When ZrMoTe₄ (zirconium molybdenum telluride) (P6̄m2) is calculated with rev-vdW-DF2, the ΔHf is -0.47 eV atom⁻¹.

We ran PET-OMat-S+D3(BJ) (machine-learned potential) on AlB₃N₄ (Imm2) and found that its ΔHf is -0.90 eV atom⁻¹.

When GaAlPSb (P3m1) is calculated with MACE-MPA-0 (machine-learned potential), the ΔHf is -0.25 eV atom⁻¹.

When Y₃CrB₇ (yttrium chromium boride) (Cmcm) is calculated with PBE, the ΔHf is -0.60 eV atom⁻¹.

We ran SevenNet-0 (machine-learned potential) on Ce₂CuS₄ (cerium copper sulfide) (I4/mmm) and found that its ΔHf is -1.43 eV atom⁻¹.

When intermetallic La₂Pd₂Pb (P4/mbm) is calculated with PBEsol, the ΔHf is -0.83 eV atom⁻¹.

When a nanosheet of CaSnSe₂Te is calculated with optB86b-vdW (remark: doubtful: it includes the strain energy of another functional's geometry), the ΔHf is -0.60 eV atom⁻¹.

When SbNbO4 (Pnna) is calculated with SevenNet-0 (machine-learned potential), the ΔHf is -2.10 eV atom⁻¹.

We ran PBE on TiSiC₂ (P3m1) (P3m1 order with 38% unlike pairs) and found that its ΔHf is -0.15 eV atom⁻¹.

When a nanosheet of SbVSe₄ is calculated with PET-OMat-S (machine-learned potential), the ΔHf is -0.41 eV atom⁻¹.

When ZrO₂ (zirconium oxide) (P3₁21) is calculated with r²SCAN (remark: doubtful: it includes the strain energy of another functional's geometry), the ΔHf is -3.38 eV atom⁻¹. Measurements on ZrO2 (phase not stated) find a formation enthalpy of -1097 kJ/mol (298 K).

When intermetallic AuFe (R3̄m) is calculated with MACE-MPA-0 (machine-learned potential), the ΔHf is 0.26 eV atom⁻¹.